DFT results

[at 2090 nm, r²SCAN carried to HSE06's gap by Miller's rule] triclinic silver gold oxide (AgAu₃O₆) (P1), wavelength: 2090: largest effective NLO coefficient among phase-matching directions at 2090 nm = 30.65 pm/V, d_eff²/n³ for phase-matched SHG at 2090 nm = 40.44 pm²/V², Kurtz–Perry effective NLO coefficient dKP at a fundamental wavelength of 2090 nm = 26.40 pm/V, maximum SHG coefficient d for parallel pump and harmonic polarizations at 2090 nm = 53.98 pm/V